Computed values

When FeCo₃ (P6₃/mmc) is calculated with DFT (PBEsol), the bulk modulus is 226 GPa.